TlCs2Cl3 [No. 71], under biaxial strain of -0.75% in the (001) plane / HSE06 / lowest optical phonon at the zone centre (negative if imaginary) -44.30 cm⁻¹
zinc telluride [No. 186], at 1 gigapascals / Stillinger-Weber (force field) / lowest optical phonon at the zone centre (negative if imaginary) 27.61 cm⁻¹